Simulation summary

Hg2Rh (P4/mmm, no. 123), v_Hg^×, 24-atom supercell, Rh-rich conditions by MS1 (remark: doubtful: it includes the strain energy of another functional's geometry) -> E_form 1.92 eV
SrLi2Se2 (P-3m1, no. 164), Sr_i^×, 30-atom cell, μi = μi(pure element) by MS2 (remark: doubtful: it includes the strain energy of another functional's geometry) -> E_form 2.94 eV